the cubic Si(110)/B3 BeTe(110) interface was studied in r²SCAN+rVV10, where its valence offset (film less substrate) equals 0.20 eV.